Computed values

Sc₄Pd₂AgIn (R-3m) by N12 (remark: doubtful: it includes the strain energy of another functional's geometry) => ΔEf -0.53 eV per atom
CaMnAsH (P4/nmm) by GGA-PBEsol => ΔEf -0.65 eV per atom
CsTlTe (P3m1) by GGA-PBEsol => ΔEf -0.63 eV per atom
Sr₂Ca₂SnPb₃Te₈ (C2/m) by r²SCAN => ΔEf -1.18 eV per atom